formula	symmetry	case	theory	remark	result
In2O3 (bixbyite), (111) surface, no adsorbates	-	ligand transfer O* + COF2 → O-COF* + F*, which hands F to a top In atom (originally bonded to 5 O), cell area 1.78 nm²	rev-vdW-DF2//r²SCAN+rVV10	not checked against measurements; a barrierless path may exist; a higher saddle may lie on the way; the saddle covers only a later part of the step; the saddle covers only part of the step	reverse activation barrier, E_a,rev 0.00 eV
amorphous Ga-Zn-O with Ga:Zn = 5:1	-	Ga atom (bonded to 4 O; 2.83 Å from the defect) at an O vacancy holding one H (charge +1; as H on metal; the missing O was bonded to 2 Ga and 1 Zn; nearest metals Ga at 1.6 Å, Zn at 2.3 Å, Ga at 2.8 Å, Ga at 2.8 Å and Ga at 3.2 Å)	r²SCAN	such values missed their lab check; a learned potential made the glass	C_Q(⁷¹Ga) 14.1 MHz; quadrupolar asymmetry 0.40
rhodium aluminide	Pm-3m	vacancy-mediated bismuth diffusion, Rh-site substitutional–vacancy pair, vacancy also on the Rh site	r²SCAN	not checked against measurements; may not be converged with the cell's size	solute–vacancy binding energy (positive = attractive) 0.39 eV
solid Os(C5Me5)(C6H9O) (C6H9O has SMILES C=C(C)C=C(C)[O-])	-	molecular crystal, space group P212121, 4 formula units per primitive cell, hypothetical, built from the Ru analogue's crystal structure with Ru swapped out	rev-vdW-DF2	this method missed its lab check on differences between like compounds; this functional's sublimation energies depend on the pseudopotentials	ΔE_sub (static, no vibrations) 115.4 kJ mol⁻¹; approximate solid-to-gas enthalpy change at 298 K (static energy change − 2RT) 110.5 kJ mol⁻¹; cohesive energy of the crystal relative to unrelaxed molecules 120.0 kJ mol⁻¹; energy change on relaxing an isolated molecule from its crystal geometry -4.6 kJ mol⁻¹
the gas-phase silylation Al(N(CH3)2)3 + Si2H6 → Al(N(CH3)2)2(SiH3) + SiH3N(CH3)2	-	-	ωB97M-V//ωB97X-D3(BJ)	-	Eckart tunneling coefficient of the highest-lying transition state at 100 °C 1; Eckart tunneling coefficient of the highest-lying transition state at 200 °C 1; Eckart tunneling coefficient of the highest-lying transition state at 300 °C 1; Eckart tunneling coefficient of the highest-lying transition state at 400 °C 1
α-PbO2-type TiO2 with 1 In and 1 V both substituting for Ti per 16 formula units	-	most stable of the configurations tested, unstressed, P1 space group	HSE06 on r²SCAN+rVV10 geometries	not checked against measurements; the α-PbO2-type cell's phonons weren't tested	calculated band gap 3.6 eV
monoclinic ZrO2	P21/c	N on O's site next to Si on Zr's site, charge -1, at a 4-fold site of O, C1 symmetry	PBEsol at r²SCAN's lattice	-	average distance between the defect Si atom and 3 neighboring O atoms 1.686 Å; bond length r(N–Si) in the defect centre 1.766 Å
rutile titanium dioxide	-	titanium-site copper (Cu_Ti), net magnetization 2 μB (q = -1), 1 μB (q = -2)	HSE	depends on the cell's size; the host also self-traps holes; such energies were too low in their lab check	E_em^vert (h⁺ capture, initial q = -2) 0.05 eV; vertical photoionization energy for hole emission from charge state -1 1.73 eV